Calculated properties

[r²SCAN] tetragonal Cd4SbAsI2 (I-4) (remark: without LO-TO splitting): ω_max(Γ) = 232 1/cm
[PBEsol] rhombohedral Al2GaBP4 (R3m), under biaxial strain of +1.2% in the (0001) plane (remark: without LO-TO splitting): ω_max(Γ) = 718 1/cm
[PBEsol] monoclinic ordered V5In0.5Ga0.5 (C2/m), under biaxial strain of -2% in the (100) plane (remark: without LO-TO splitting): ω_max(Γ) = 335 1/cm
[MACE-MPA-0 (machine-learned potential)] PdMn3B2 (Fmm2) (remark: without LO-TO splitting): ω_max(Γ) = 472 1/cm